Calculated properties

crystal, case, theory, remark, energy above the wurtzite phase [meV per formula unit]
rock salt Al0.67Sc0.33N with Si on 12.5% of the cation sites and compensating vacancies on 4.17% of the cation sites, "stress-free, one quasi-random Al24Sc16Si6N48 cell", DFT (r2SCAN), the same calculation in r2SCAN+rVV10 missed its lab check, 204.3
layered hexagonal (held flat) GaN with Zn on 4.17% of the cation sites and Hf on 4.17% of the cation sites, "stress-free, one quasi-random Ga44Zn2Hf2N48 cell", DFT (LDA), not checked against measurements, 424.5
NaCl-type AlN with In substituting 33.3% of the cations, "stress-free, one quasi-random Al32In16N48 cell", DFT (LDA), the same calculation in r2SCAN+rVV10 missed its lab check, 471.5
"layered hexagonal GaN alloyed with Y (8.33% of the cation sublattice), flat layers imposed", "stress-free, one quasi-random Ga44Y4N48 cell", DFT (r2SCAN), not checked against measurements, 422.1
rock salt AlN with Ca on 16.7% of the cation sites and Si on 16.7% of the cation sites, "stress-free, one quasi-random Al32Ca8Si8N48 cell", r²SCAN+rVV10, this method missed its lab check, 416.8
"Si-substituted Al₀.₇₅Sc₀.₂₅N in the zinc blende structure, 18.8% of cation sites, charge-balanced by empty cation sites (6.25% of cation sites)", "stress-free, one quasi-random Al24Sc12Si9N48 cell", DFT (LDA), not checked against measurements, 65.5
"layered hexagonal Ga₀.₇₅Sc₀.₂₅N alloyed with Al (50% of the cation sublattice), flat layers imposed", "stress-free, one quasi-random Al24Sc12Ga12N48 cell", r²SCAN+rVV10, not checked against measurements, 172.1
rock salt Al0.83Sc0.17N with O on 12.5% of the anion sites and compensating vacancies on 4.17% of the cation sites, "stress-free, one quasi-random Al38Sc8N42O6 cell", DFT-PBEsol, the same calculation in r2SCAN+rVV10 missed its lab check, 106.4
rock-salt GaN co-doped with 4.17 at.% Zn and 4.17 at.% Ti (cation basis), "stress-free, one quasi-random Ga44Zn2Ti2N48 cell", HSE06 on r²SCAN+rVV10 geometries, the same calculation in r2SCAN+rVV10 missed its lab check, 876.6
layered hexagonal (held flat) GaN with Mg on 8.33% of the cation sites and O on 8.33% of the anion sites, "stress-free, one quasi-random Ga44Mg4N44O4 cell", DFT-PBEsol, not checked against measurements, 394.2
cubic zinc-blende Al₀.₆₇Sc₀.₃₃N with 12.5% of the cations substituted by Lu, "stress-free, one quasi-random Al26Sc16Lu6N48 cell", DFT-PBEsol, not checked against measurements, 140.0
zinc blende GaN with Zn on 6.25% of the cation sites and compensating vacancies on 2.08% of the N sites, "stress-free, one quasi-random Ga45Zn3N47 cell", DFT (LDA), not checked against measurements, -1.3